Calculated properties

Q: What does Boltzmann equation in r²SCAN give for Mg7SiN6 [No. 72]?
A: The share of the lattice thermal conductivity that is tunnelling between modes at 300 K by the Boltzmann equation in r2SCAN is 10.53 %, the ratio of the best direction's lattice thermal conductivity to the worst's at 300 K by the Boltzmann equation in r2SCAN is 1.24, the lattice thermal conductivity in its worst direction at 300 K by the Boltzmann equation in r2SCAN is 7.31 W/(m K), the mean width of the phonons, as a share of their frequency, at 300 K by the Boltzmann equation in r2SCAN is 1.90 %, the mean lattice thermal conductivity at 300 K by the Boltzmann equation in r2SCAN is 8.45 W/(m K) and the mean lattice thermal conductivity in r2SCAN at 300 K in grains of 20 nm is 3.58 W/(m K).

Task: estimate the Boltzmann equation in r²SCAN result for Al4SiO8 [No. 12].
Answer: share of the lattice thermal conductivity that is tunnelling between modes at 300 K by the Boltzmann equation in r2SCAN 2.00 %, ratio of the best direction's lattice thermal conductivity to the worst's at 300 K by the Boltzmann equation in r2SCAN 2.42, lattice thermal conductivity in its worst direction at 300 K by the Boltzmann equation in r2SCAN 17.09 W/(m K), mean width of the phonons, as a share of their frequency, at 300 K by the Boltzmann equation in r2SCAN 1.00 % and mean lattice thermal conductivity in r2SCAN at 300 K 27.74 W/(m K)

Q: What does Boltzmann equation in r²SCAN+rVV10 give for 3R-ZrCl2 [No. 160]?
A: The share of the lattice thermal conductivity that is tunnelling between modes at 300 K by the Boltzmann equation in r2SCAN is 0.11 %, the ratio of the best direction's lattice thermal conductivity to the worst's at 300 K by the Boltzmann equation in r2SCAN is 19.66, the lattice thermal conductivity in its worst direction at 300 K by the Boltzmann equation in r2SCAN is 1.89 W/(m K), the mean width of the phonons, as a share of their frequency, at 300 K by the Boltzmann equation in r2SCAN is 0.37 % and the mean lattice thermal conductivity at 300 K by the Boltzmann equation in r2SCAN is 25.36 W/(m K).

Task: estimate the Boltzmann equation in r²SCAN+rVV10 result for In2SbP [I-42d].
Answer: share of the lattice thermal conductivity that is tunnelling between modes at 300 K by the Boltzmann equation in r2SCAN 0.90 %, ratio of the lattice thermal conductivity in r2SCAN with dispersion forces at 300 K in the best direction to that in the worst 1.06, lattice thermal conductivity in r2SCAN with dispersion forces at 300 K in the worst direction 12.81 W/(m K), mean width of the phonons, as a share of their frequency, in r2SCAN with dispersion forces at 300 K 0.7 % and mean lattice thermal conductivity at 300 K by the Boltzmann equation in r2SCAN 13.32 W/(m K)

Q: What does Boltzmann equation in r²SCAN give for Ga2GeO5 [No. 58]?
A: The share of the lattice thermal conductivity that is tunnelling between modes at 300 K by the Boltzmann equation in r2SCAN is 18.44 %, the ratio of the lattice thermal conductivity in r2SCAN at 300 K in the best direction to that in the worst is 1.45, the lattice thermal conductivity in r2SCAN at 300 K in the worst direction is 2.51 W/(m K), the mean width of the phonons, as a share of their frequency, in r2SCAN at 300 K is 3.4 % and the mean lattice thermal conductivity at 300 K by the Boltzmann equation in r2SCAN is 3.19 W/(m K).

Task: estimate the Boltzmann equation in r²SCAN result for stannite-type Cu2HgGeTe4.
Answer: share of the lattice thermal conductivity that is tunnelling between modes at 300 K by the Boltzmann equation in r2SCAN 2.57 % and mean width of the phonons, as a share of their frequency, at 300 K by the Boltzmann equation in r2SCAN 2.28 %

Q: What does Boltzmann equation in r²SCAN give for ordered Cd0.75Zn0.25S [No. 215]?
A: The share of the lattice thermal conductivity that is tunnelling between modes at 300 K by the Boltzmann equation in r2SCAN is 1.35 %, the ratio of the best direction's lattice thermal conductivity to the worst's at 300 K by the Boltzmann equation in r2SCAN is 1.00, the lattice thermal conductivity in its worst direction at 300 K by the Boltzmann equation in r2SCAN is 10.59 W/(m K), the mean width of the phonons, as a share of their frequency, at 300 K by the Boltzmann equation in r2SCAN is 0.79 %, the mean lattice thermal conductivity at 300 K by the Boltzmann equation in r2SCAN is 10.59 W/(m K) and the mean lattice thermal conductivity in r2SCAN at 300 K in grains of 20 nm is 2.33 W/(m K).

Q: What does Boltzmann equation in r²SCAN give for ZnGeAsP [I212121]?
A: The share of the lattice thermal conductivity that is tunnelling between modes at 300 K by the Boltzmann equation in r2SCAN is 0.00 %, the ratio of the lattice thermal conductivity in r2SCAN at 300 K in the best direction to that in the worst is 1.05, the lattice thermal conductivity in r2SCAN at 300 K in the worst direction is 22.28 W/(m K), the mean width of the phonons, as a share of their frequency, in r2SCAN at 300 K is 0.7 % and the mean lattice thermal conductivity at 300 K by the Boltzmann equation in r2SCAN is 22.66 W/(m K).

Q: What does Boltzmann equation in r²SCAN give for scheelite-type NaReO4?
A: The share of the lattice thermal conductivity that is tunnelling between modes at 300 K by the Boltzmann equation in r2SCAN is 26.62 %, the ratio of the best direction's lattice thermal conductivity to the worst's at 300 K by the Boltzmann equation in r2SCAN is 1.09, the lattice thermal conductivity in its worst direction at 300 K by the Boltzmann equation in r2SCAN is 0.85 W/(m K), the mean width of the phonons, as a share of their frequency, at 300 K by the Boltzmann equation in r2SCAN is 6.90 % and the mean lattice thermal conductivity in r2SCAN at 300 K is 0.903 W/(m K).

Q: What does Boltzmann equation in r²SCAN give for Zn3BeO4 [No. 121]?
A: The share of the lattice thermal conductivity that is tunnelling between modes at 300 K by the Boltzmann equation in r2SCAN is 0.89 %, the ratio of the best direction's lattice thermal conductivity to the worst's at 300 K by the Boltzmann equation in r2SCAN is 1.10, the lattice thermal conductivity in its worst direction at 300 K by the Boltzmann equation in r2SCAN is 21.62 W/(m K), the mean width of the phonons, as a share of their frequency, at 300 K by the Boltzmann equation in r2SCAN is 0.90 % and the mean lattice thermal conductivity in r2SCAN at 300 K is 23.0 W/(m K).

Q: What does Boltzmann equation in r²SCAN give for monoclinic LiYO2 [P21/c]?
A: The share of the lattice thermal conductivity that is tunnelling between modes at 300 K by the Boltzmann equation in r2SCAN is 6.91 %, the ratio of the best direction's lattice thermal conductivity to the worst's at 300 K by the Boltzmann equation in r2SCAN is 1.25, the lattice thermal conductivity in its worst direction at 300 K by the Boltzmann equation in r2SCAN is 6.33 W/(m K), the mean width of the phonons, as a share of their frequency, at 300 K by the Boltzmann equation in r2SCAN is 2.10 % and the mean lattice thermal conductivity in r2SCAN at 300 K is 7.1 W/(m K).

Q: What does Boltzmann equation in r²SCAN give for CuAl2Se3I [Cm]?
A: The share of the lattice thermal conductivity that is tunnelling between modes at 300 K by the Boltzmann equation in r2SCAN is 1.48 %, the ratio of the lattice thermal conductivity in r2SCAN at 300 K in the best direction to that in the worst is 2.24, the lattice thermal conductivity in r2SCAN at 300 K in the worst direction is 2.89 W/(m K), the mean width of the phonons, as a share of their frequency, in r2SCAN at 300 K is 1.7 % and the mean lattice thermal conductivity at 300 K by the Boltzmann equation in r2SCAN is 4.38 W/(m K).

Q: What does Boltzmann equation in r²SCAN give for BaHfSi3O9 [No. 188]?
A: The share of the lattice thermal conductivity that is tunnelling between modes at 300 K by the Boltzmann equation in r2SCAN is 10.52 %, the ratio of the best direction's lattice thermal conductivity to the worst's at 300 K by the Boltzmann equation in r2SCAN is 1.57, the lattice thermal conductivity in its worst direction at 300 K by the Boltzmann equation in r2SCAN is 2.36 W/(m K), the mean width of the phonons, as a share of their frequency, at 300 K by the Boltzmann equation in r2SCAN is 1.78 % and the mean lattice thermal conductivity in r2SCAN at 300 K is 2.81 W/(m K).

Task: estimate the Boltzmann equation in r²SCAN+rVV10 result for patronite VS4 [No. 15].
Answer: share of the lattice thermal conductivity that is tunnelling between modes at 300 K by the Boltzmann equation in r2SCAN 3.00 % and mean width of the phonons, as a share of their frequency, at 300 K by the Boltzmann equation in r2SCAN 1.10 %

Task: estimate the Boltzmann equation in r²SCAN result for Mg2GaPN4 [No. 31].
Answer: share of the lattice thermal conductivity that is tunnelling between modes at 300 K by the Boltzmann equation in r2SCAN 0.49 %, ratio of the best direction's lattice thermal conductivity to the worst's at 300 K by the Boltzmann equation in r2SCAN 1.52, lattice thermal conductivity in its worst direction at 300 K by the Boltzmann equation in r2SCAN 33.07 W/(m K), mean width of the phonons, as a share of their frequency, at 300 K by the Boltzmann equation in r2SCAN 0.56 % and mean lattice thermal conductivity at 300 K by the Boltzmann equation in r2SCAN 43.41 W/(m K)

Task: estimate the Boltzmann equation in r²SCAN result for Li2ZnSnSe4 [Pc].
Answer: share of the lattice thermal conductivity that is tunnelling between modes at 300 K by the Boltzmann equation in r2SCAN 1.93 %, ratio of the best direction's lattice thermal conductivity to the worst's at 300 K by the Boltzmann equation in r2SCAN 1.25, lattice thermal conductivity in its worst direction at 300 K by the Boltzmann equation in r2SCAN 4.46 W/(m K), mean width of the phonons, as a share of their frequency, in r2SCAN at 300 K 1.4 % and mean lattice thermal conductivity at 300 K by the Boltzmann equation in r2SCAN 4.97 W/(m K)